DFT results

MACE-MPA-0 (machine-learned potential) gives ZrCrNbN3 [Imm2, orthorhombic] a B_0 of 220 GPa.

GFN1-xTB (tight binding) gives ordered Hf0.25Ti0.75Se2 [I-42m, tetragonal] (remark: doubtful) a B_0 of 74 GPa.

RPBE gives Sc3AlO6 [R3, rhombohedral] a B_0 of 169 GPa.

PET-OMAD-S (machine-learned potential) predicts that ordered In0.2Al0.8Sb [R3m, rhombohedral] has a B_0 of 49 GPa.

vdW-DF-cx predicts that gamma-InSe [R3m] has a B_0 of 28 GPa. As measured, InSe (R3m) has a bulk modulus of 24 GPa (γ, single crystal, single-crystal XRD).

PET-MAD-S 1.6 (machine-learned potential) predicts that PtMgSe2 [C2/m] has a B_0 of 69 GPa.

PET-OMat-S (machine-learned potential) predicts that TiTa2IrCo8 [Cm, monoclinic] has a B_0 of 210 GPa.

LDA gives 4H hexagonal Ag (initial symmetry P63/mmc) a B_0 of 134 GPa. When Ag (cubic, Fm-3m) is measured, the bulk modulus is 102 GPa (298 K, adiabatic).

PET-OMat-S (machine-learned potential) predicts that Hf3Ti2NbN6 [Amm2, orthorhombic] has a B_0 of 258 GPa.

MACE-MPA-0 (machine-learned potential) predicts that ordered Hf0.5Zr0.5Si0.5Ge0.5 [Pm, monoclinic] has a B_0 of 141 GPa.

PBEsol gives SrZrNi4P4 [C2/m, monoclinic] a B_0 of 156 GPa.

PET-OMat-S (machine-learned potential) gives ordered InAuSb0.5AsP0.5 [Pmm2, orthorhombic] a B_0 of 49 GPa.